DFT results

## Ga2SiSe in I-42d
HSE06 results
calculated direct band gap: 1.862 eV

## Pt<sub>2</sub>S<sub>2</sub>ClF<sub>3</sub> in P1, #1
HSE06 results
calculated direct band gap: 3.181 eV

## Ba<sub>2</sub>Nb<sub>2</sub>O<sub>7</sub> in C2/m, #12
GW (G0W0 from PBEsol) results
calculated direct band gap: 5.763 eV

## Th<sub>2</sub>As<sub>2</sub>Se in P-3m1, #164
M06-2X results
calculated direct band gap: 2.688 eV

## Ca<sub>2</sub>Zn<sub>3</sub>S<sub>4</sub>Se in I-4m2, #119
PBE0 results
calculated direct band gap: 3.824 eV

## MoSSe in Cm
HISS+SOC results
calculated direct band gap: 1.867 eV

## PbGe2SSe2 in P-3m1
HSE06 results
calculated direct band gap: 0.276 eV

## CaPdO<sub>3</sub> in Cmcm, #63
evGW@r2SCAN results
calculated direct band gap: 2.905 eV

## Ba<sub>2</sub>SrCaS<sub>4</sub> in P2/m, #10
evGW@r2SCAN results
calculated direct band gap: 4.181 eV

## PbGe<sub>2</sub>Si<sub>2</sub> in Imm2, #44
HSE06 results
remark: doubtful
calculated direct band gap: 0.231 eV

## Mg2Zn2S3Se in R3m
r2SCAN results
calculated direct band gap: 2.397 eV

## CaMg<sub>2</sub>Bi<sub>2</sub> in P-3m1, #164, +0.75% biaxial strain in the (0001) plane
PBEsol+D3 results
calculated direct band gap: 0.448 eV

## LiCdInSe3 in Cm, -1.2% biaxial strain in the (001) plane
M05-2X results
calculated direct band gap: 4.357 eV

## BeCdO<sub>2</sub> in I-42d, #122, at 6 GPa
HSE06 results
calculated direct band gap: 3.119 eV

## beta-germanium(IV) nitride in P6<sub>3</sub>/m, #176, -1% biaxial strain in the (10-10) plane
PBEsol results
calculated direct band gap: 2.171 eV

## Sc<sub>3</sub>In<sub>3</sub>Al<sub>2</sub>N<sub>8</sub> in P2/m, #10, -3% uniaxial strain along [010], other dimensions held
CAM-B3LYP results
calculated direct band gap: 6.499 eV

## zinc(II) selenide in P3m1, #156, +2% biaxial strain in the (0001) plane
vdW-DF-cx results
calculated direct band gap: 1.152 eV
observed: unstrained ZnSe (F-43m): band gap 2.6 eV (300 K)

## BeCdSe2 in Cm, at 0.5 GPa
HSE12 results
calculated direct band gap: 2.796 eV

## Ba<sub>2</sub>AuAs in Fm-3m, #225, on the lattice of Ba2AuSb
HISS+SOC results
calculated direct band gap: 1.344 eV

## CoAsO4 in C2/m, -1.2% biaxial strain in the (100) plane
LDA+U results
calculated direct band gap: 2.186 eV

## CaAg2GeS4 in I222, +0.75% uniaxial strain along [100]
r2SCAN+D3(BJ) results
calculated direct band gap: 0.860 eV

## Li<sub>2</sub>TaBiO<sub>6</sub> in R3, #146, +1% biaxial strain in the (0001) plane
r2SCAN results
calculated direct band gap: 2.256 eV

## PbTiF<sub>6</sub> in Fm-3m, #225, on the lattice of CaTiF6
PBEsol results
calculated direct band gap: 2.905 eV

## InGa<sub>3</sub>P<sub>2</sub>As<sub>2</sub> in P3m1, #156
HSE06 results
calculated direct band gap: 1.322 eV